DFT results

compound & space group & system & theory & result \\
\hline
Mo1 Te8 W3 & P-6m2 & uniaxial strain ε = +2.4% along [11-20] & rev-vdW-DF2 & lattice constant c 28.06 Å; density 8.950 g/cm³; mean distance to the nearest neighbour 2.730 Å; shortest distance from W to its first shell of neighbours 2.731 Å; longest distance from W to its first shell of neighbours 2.748 Å; mean transverse strain -0.494 % \\
In2AlP2As & P3m1 & - & revTPSS & mean electron mass 0.08 m_e \\